Simulation summary

## rhombohedral YScIn₂N₄ (yttrium scandium indium nitride) (R3̄m)
MACE-MPA-0 (machine-learned potential) results
elastic constant C44: 64.93 GPa
Poisson's ratio (Voigt–Reuss–Hill average): 0.265
polycrystalline longitudinal sound velocity: 5.953 km/s
transverse sound velocity vt of the polycrystalline aggregate: 3.366 km/s
elastic-constant Debye temperature TD: 473.3 K

## trigonal SrCaHg₂Sn₂ intermetallic (P3m1)
PET-OMAD-S (machine-learned potential) results
elastic constant C44: 33.77 GPa
Poisson's ratio (Voigt–Reuss–Hill average): 0.247
polycrystalline longitudinal sound velocity: 3.205 km/s
transverse sound velocity vt of the polycrystalline aggregate: 1.857 km/s
elastic-constant Debye temperature TD: 205.5 K

## Sn5S4Te (R-3m)
PET-OMat-S (machine-learned potential) results
elastic constant C44: 40.41 GPa
Poisson's ratio (Voigt–Reuss–Hill average): 0.304
polycrystalline longitudinal sound velocity: 3.960 km/s
transverse sound velocity vt of the polycrystalline aggregate: 2.101 km/s
elastic-constant Debye temperature TD: 234.7 K

## MgY4Zn2Al (R-3m)
PET-OMAD-S (machine-learned potential) results
elastic constant C44: 22.12 GPa
Poisson's ratio (Voigt–Reuss–Hill average): 0.287
polycrystalline longitudinal sound velocity: 4.323 km/s
transverse sound velocity vt of the polycrystalline aggregate: 2.364 km/s
elastic-constant Debye temperature TD: 275.1 K

## tetragonal Cd₂Y₆Ga₃Si (cadmium yttrium gallium silicide) (I4mm)
SevenNet-l3i5 (machine-learned potential) results
elastic constant C44: 26.03 GPa
Poisson's ratio (Voigt–Reuss–Hill average): 0.392
polycrystalline longitudinal sound velocity: 3.777 km/s
transverse sound velocity vt of the polycrystalline aggregate: 1.590 km/s
elastic-constant Debye temperature TD: 186.1 K

## trigonal Ag₂TeF₆ (P3̄1m)
DFT (PBEsol) results
remark: doubtful: it relaxed to a cell whose proportions differ from the given one's by over 8%
elastic constant C44: 4.63 GPa

## rhombohedral Pd₃Se₂ (palladium selenide) (R32)
MACE-MPA-0 (machine-learned potential) results
elastic constant C44: 14.17 GPa
Poisson's ratio (Voigt–Reuss–Hill average): 0.367
polycrystalline longitudinal sound velocity: 3.316 km/s
transverse sound velocity vt of the polycrystalline aggregate: 1.521 km/s
elastic-constant Debye temperature TD: 189.8 K

## LaYInCd (F-43m)
rev-vdW-DF2 results
elastic constant C44: 39.61 GPa
Poisson's ratio (Voigt–Reuss–Hill average): 0.303
polycrystalline longitudinal sound velocity: 3.633 km/s
transverse sound velocity vt of the polycrystalline aggregate: 1.933 km/s
elastic-constant Debye temperature TD: 210.6 K